Simulation summary

HSE06 predicts that barium iodate in C2/c has a calculated VBM–CBM gap of 5.1 eV. r2SCAN gives a LiGdZn2Ge2(01-13) slab in P-3m1 a WF of 4.0 eV. r2SCAN predicts that an Ag13Ga5(10-3) slab in Pm has a surface formation energy of 0.9 J/m2. r2SCAN predicts that a TaGa2(151) slab in Cmcm has a WF of 4.3 eV. r2SCAN gives the (331) surface of Co2HfAl in Fm-3m a surface formation energy of 2.6 J/m2. r2SCAN gives Ti2NbZn in I4/mmm a modulus of rigidity of 52 GPa and a Young's modulus E of 136 GPa. r2SCAN gives Sb as a dilute alloying solute in TiTaC2 in R-3m an E_sol(Sb_C) of 6.58 eV, an E_sol(Sb_C) at the solubility limit of 6.58 eV and a ΔV per Sb-for-C substitution of 19.6 Å³. r2SCAN predicts that Cr as a dilute alloying solute in Hf3GaC2 in P63/mmc has an E_sol(Cr) of 1.05 eV, an enthalpy of dissolution per Cr atom at saturation of 1.14 eV and a Cr solute misfit volume ΔV of -6.5 Å³. B3LYP gives LuGa3Al8P12 in P1 a formation energy per atom of -0.9 eV per atom. r2SCAN predicts that MoBe in Cmcm has a theoretical density of 7.54 g/cm3, an E_compound − E_competing phases of 25 meV per atom, a cohesive energy per atom of 4.94 eV per atom and an electronic DOS g(EF) of 0.17 per eV per atom. r²SCAN+rVV10 gives neutral V_Cd in Cd2Si2AsP3 in P-4 (Cd-rich) a ΔEf of 2.5 eV. r2SCAN predicts that PrFe2Ge2 in I4/mmm has a theoretical density of 7.43 g/cm3, an E_compound − E_competing phases of 18 meV per atom and an electronic DOS g(EF) of 0.47 per eV per atom. Experiment gives Y3Sc2Ga3O12 (Ia-3d) a density of 5.2 g/cm³ (garnet). HSE06 gives Y3Sc2Ga3O12 in Ia-3d a calculated smallest direct gap of 5.52 eV, a theoretical density of 5.19 g/cm3 and an E_compound − E_competing phases of -23 meV per atom. QSGW with the vertex gives Rb2O2 in Immm a vertex-corrected QSGW band gap of 5.49 eV and a lowest direct QP bandgap (QSGW incl. vertex correction) of 5.61 eV. r2SCAN predicts that a MoSi2-type Hf2Cu(102) slab in I4/mmm has a surface formation energy of 2.1 J/m2. r²SCAN+rVV10 gives a BeSiSb2(213) slab in I-42d (remark: may be polar) a surface formation energy of 1.1 J/m2.